{"formula": "monoclinic P21/c phase of ZrO2 with 12.5% of its cations replaced by germanium atoms grouped on neighbouring sites", "case": "unstrained Zr28Ge4O64 supercell", "xc": "r²SCAN+rVV10", "remark": "the monoclinic phase is strongly distorted", "effective CN of Ge": 5.6, "average bond length of Ge [Å]": 1.921, "effective CN of Zr": 6.4, "average bond length of Zr [Å]": 2.127, "effective CN of O": 3.2, "average bond length of O [Å]": 2.096}
{"formula": "RhAl", "sg": "Pm-3m", "case": "unsupported 2.32-nm-thick nanosheet with (110) faces, made, 11 atomic layers thick, [1-10] transport direction, T = 300 K", "xc": "PBEsol on rescaled r²SCAN geometries", "remark": "not checked against measurements", "ballistic conductance per unit width for a Fermi level shift of -0.2 eV [G₀/nm]": 10.4, "ballistic conductance per unit width for a Fermi level shift of -0.1 eV [G₀/nm]": 10.4, "ballistic conductance per unit width for a Fermi level shift of +0.1 eV [G₀/nm]": 11.4, "ballistic conductance per unit width for a Fermi level shift of +0.2 eV [G₀/nm]": 13.4}
{"formula": "O-atom transfer OsO4(g) + CO(g) → OsO3(g) + CO2(g)", "xc": "ωB97X-D3(BJ)", "Hirshfeld charge q(Os) in the first product [e]": 0.70, "length of the newly formed C–O bond in the second product [Å]": 1.16, "MBO of the newly formed C–O bond in product 2": 2.11, "Hirshfeld charge on C in the second product [e]": 0.35}
{"formula": "a-Ga-Zn-O (cation ratio Ga:Zn = 1:1)", "case": "Ga atom (bonded to 4 O at 1.79 to 1.85 Å), melt-quench model no. 2, without defects", "xc": "r²SCAN", "remark": "such values missed their lab check; a learned potential made the glass", "C_Q (e²qQ/h) of ⁷¹Ga [MHz]": -15.8, "electric-field-gradient (EFG) asymmetry η": 0.71}
{"formula": "monoclinic (P21/c) HfO2 with Al on 6.25% and Y on 6.25% of cation sites and compensating vacancies on 3.12% of O sites", "case": "cell and ions relaxed to zero stress, single Hf28Al2Y2O62 SQS cell", "xc": "r²SCAN", "remark": "not checked against measurements", "pseudocubic lattice parameter, shortest axis [Å]": 5.145, "second-longest pseudocubic lattice parameter [Å]": 5.167, "longest pseudocubic lattice parameter [Å]": 5.294}
{"formula": "Pt(111) (clean surface)", "case": "reaction HfCp2Cl2 → Hf(C5H5)Cl2* + C5H5* (HfCp2Cl2 = dichlorobis(cyclopentadienyl)hafnium), 1.07 nm² periodic slab model", "xc": "rev-vdW-DF2//r²SCAN+rVV10", "remark": "not checked against measurements; its electronic state is in doubt", "ΔE, separated reactants → adsorbed products [eV]": -3.12}
{"formula": "interstitial H in amorphous In-Ga-Zn oxide (In:Ga:Zn = 2:1:1)", "case": "charge -1, as a hydroxyl whose O is bonded to Ga at 1.89 Å, In at 2.27 Å, In at 2.37 Å, with the next O 1.51 Å from H", "xc": "r²SCAN", "remark": "a learned potential made the glass; this method's wavenumbers just missed their lab check", "O-H stretching frequency in the harmonic approximation [cm-1]": 2746, "O–H bond length [Å]": 1.010, "net atomic charge of H from Bader analysis [e]": 0.62}
{"formula": "orthorhombic PdSn", "case": "relaxed using the r2SCAN functional, b the shortest axis and c the longest", "xc": "LAK", "v_F (Fermi-surface average) [×10⁵ m/s]": 9.86}
{"formula": "(2,4-dimethylpentadienyl)(ethylcyclopentadienyl)ruthenium adsorbed on amorphous HfO2 with 6.7 OH per nm²", "case": "molecularly adsorbed at 0.84 per nm²", "xc": "r²SCAN+rVV10", "remark": "one small patch, and a learned potential made the glass", "surface distortion energy [eV]": 0.10, "adsorbate distortion energy [eV]": 0.04, "adsorbate-surface interaction energy E_int at the adsorbed geometry [eV]": -1.56, "nonlocal dispersion contribution to the adsorption energy [eV]": -0.83}
{"formula": "MoSi2", "sg": "I4/mmm", "case": "random distribution of P on the Si sublattice, 12.2 defects per 100 lattice sites, i.e. 18% of the Si sublattice", "xc": "PBEsol", "ρ_calc [g/cc]": 6.41, "relative volume difference from the pristine crystal with the same number of sites (uncertain by 0.5 percentage points or more) [%]": -0.3}
{"formula": "elementary step TiH(NH2)F* → Ti(NH2)F* + H* at the N/Ti-terminated (100) surface of TiN", "xc": "RPBE//rev-vdW-DF2", "forward barrier E_a,fwd, referenced to the adsorbed reactant [eV]": 1.21}
{"formula": "ZrO2", "sg": "Pca21", "case": "B on Zr's site", "xc": "r²SCAN", "boron Bader net charge at a total defect charge of +3 [e]": 2.42, "boron Bader net charge at a total defect charge of +2 [e]": 2.42, "boron Bader net charge at a total defect charge of +1 [e]": 2.42, "boron Bader net charge at a total defect charge of -1 [e]": 2.41}
{"formula": "cubic SiC (3C, F-43m) with 3.7% of the silicon atoms replaced by bismuth (1.8×10²¹ cm⁻³)", "case": "periodically repeated neutral dopants, lattice constants fixed at the undoped r2SCAN values", "xc": "r²SCAN", "remark": "the same calculation in HSE06 missed its lab check", "SOC-induced change in the optical effective mass (undoped host, rigid-band approximation, same electron concentration) [%]": 0.0}
{"formula": "D023-ZrGa3", "case": "cell and coordinates from the r²SCAN meta-GGA", "xc": "r²SCAN + spin-orbit coupling + Boltzmann transport with a constant relaxation time", "remark": "the same calculation in r2SCAN missed its lab check on Hall coefficients for a constant mean free path; so anisotropic that a polycrystal's value can lie far from the mean", "normal Hall coefficient at 295 K (low field along a, negative for n-type conduction) [×10⁻¹⁰ m³/C]": -4.83, "ordinary weak-field Hall coefficient at 295 K with the field along the c axis (negative for electron-like carriers) [×10⁻¹⁰ m³/C]": -2.40, "directional mean of the ordinary Hall coefficient for ω_cτ ≪ 1 at 295 K (R_H < 0 for electrons) [×10⁻¹⁰ m³/C]": -4.02}
{"formula": "Ce-doped orthorhombic Pbcn Hf0.5Zr0.5O2 with 6.25% of cation sites doped", "case": "ε_xx = ε_yy = -2% referred to the polar phase's (001) plane, this phase's own lowest-energy orientation, one SQS realization, Hf15Zr15Ce2O64", "xc": "r²SCAN+rVV10", "effective CN of Ce": 5.8, "average bond length of Ce [Å]": 2.228, "effective CN of Hf": 5.8, "average bond length of Hf [Å]": 2.078, "effective CN of Zr": 5.7, "average bond length of Zr [Å]": 2.089}
{"formula": "Ga-doped wurtzite Al0.83Sc0.17N with Ga on 50% of cation sites", "case": "cell and ions relaxed to zero stress, single Ga24Al16Sc8N48 SQS cell", "xc": "r²SCAN+rVV10", "remark": "this method missed its lab check", "high-frequency dielectric constant perpendicular to the c axis": 5.17, "ion-clamped dielectric constant parallel to c": 5.33}